Computed values

compound	symmetry	theory	E_f [eV/atom]
Ni2Pt3Au	P4/mmm	r²SCAN	-0.1
tetragonal Rb2Mn2InCl7	I4/mmm, no. 139	r2SCAN+U+rVV10	-1.7
tetragonal Cs4Ca3F10	I4/mmm, no. 139	r²SCAN	-3.6
tetragonal Sc5Co4Sn	P4/mmm, no. 123	r²SCAN	-0.4